{"formula": "CsAg3S8", "sg": "R-3m", "case": "element: S", "xc": "r2SCAN", "mean screening shift of S 2p3/2 [eV]": 0.92}